Computed values

transition-state theory on rev-vdW-DF2 on r2SCAN+rVV10 geometries predicts that one He atom on free-standing graphene with a divacancy rebuilt as three pentagons and three heptagons (remark: not checked against measurements; rough, by a factor of ten or more; no tunnelling) has a log10 of the through-sheet barrier-crossing rate (s⁻¹ per pore, from the gas phase at 1 bar, 25 °C) of -76.6 and a log10 of the through-sheet barrier-crossing rate (s⁻¹ per pore, from the gas phase at 1 bar, 400 °C) of -30.3.

r2SCAN with a full core hole gives an O atom (of a hydroxyl; neighbours Zn at 2.07 Å (which has 4 O), In at 2.13 Å (6 O), In at 2.19 Å (5 O); H at 0.998 Å; 1.0 Å from the defect) at interstitial H (charge +1; as a hydroxyl; nearest metals Zn at 2.4 Å, Zn at 2.4 Å, In at 2.5 Å, In at 2.6 Å and Ga at 2.7 Å) in non-crystalline In–Ga–Zn oxide with [In]:[Ga]:[Zn] = 2:1:2 (remark: such values missed their lab check; a learned potential made the glass) an oxygen K-edge absorption threshold shift ΔE relative to the same atom in the absence of the defect of 2.18 eV and a centre-of-gravity shift of the O K-edge absorption spectrum with respect to the same atom in the defect-free cell of 1.37 eV.